formula & symmetry & method & variation of reflectance R with polarisation at 633 nm [points] & average interband ε_2 from 800 to 2500 nm & average 700–1350 nm optical absorption per particle volume for a small spherical nanoparticle in water [μm² per μm³] & average 400–700 nm optical absorption per particle volume for a small spherical nanoparticle in water [μm² per μm³] \\
\hline
Ba3Bi2O & Cmcm & r2SCAN+rVV10 & 29 & 3.7 & 14.7 & 18.0 \\